Computed values

Li3GaAlInO6 (space group Cm) by MACE-MPA-0 (machine-learned potential) -> energy of formation -2.23 eV/atom
IrRh4Al5 (space group P4/m), Hg substituting for Al (next to 8 Rh), 1 in 15 by r2SCAN -> density of states within about 0.4 eV of the Fermi level 0.229 states/eV per atom
Sn2SeTe (space group P21/m), sheet, 1 layer by r2SCAN+rVV10 -> cleavage energy 0.46 J/m2
Fe$_{3}$Pt$_{6}$Ni$_{2}$Ag (space group C2/m) by EAM (force field) -> shear modulus (Hill average) 60.04 GPa, Young's modulus (Hill average) 165.0 GPa, highest zone-centre vibration of the computed cell 241.3 cm⁻¹, energy of mixing from FePt2Ni and FePt2Ag in the P4/mmm structure 13.98 meV/atom, Poisson's ratio (Hill average) 0.374, longitudinal speed of sound in a polycrystal 4.272 km/s
ZnAg$_{3}$ (space group P6$_{3}$/mmc), (0001)-oriented surface, 6.9 Å thick by WC -> calculated band gap 0.00 eV
WSeTe (space group R3m), 2D slab, 1L nanosheet by r2SCAN+rVV10 -> calculated band gap 1.56 eV
Sc2GaN3 (space group Immm), (010) surface, 6.7 Å film by PBE -> calculated band gap 1.04 eV
LiOH, neutral Li vacancy defect in a sheet, calculated in a cell of 24 atoms by r2SCAN -> height between the outermost atoms 3.652 Å, mean outward shift of the defect site's first shell of neighbours 0.178 Å, largest shift of a host atom 0.181 Å
Be3CdS2Te2 (space group R3m), (11-20) surface, 3.9 Å film by PBE -> electron affinity 3.29 eV
Ru, film with its surfaces parallel to the (10$\bar{1}$0) planes, approximately 12 Å thick by LDA -> work function 5.17 eV
SrBe$_{3}$O$_{4}$ (space group P$\bar{6}$2c), substitutional Ba impurity at the Sr site, 1 out of 6 by PBE -> substitution energy 0.46 eV
Cs$_{2}$NbF$_{6}$ (space group P$\bar{3}$m1), neutral native Cs interstitial, calculated in a cell of 27 atoms by LAK (remark: doubtful) -> density of states within about 0.4 eV of the Fermi level 0.513 states/eV per atom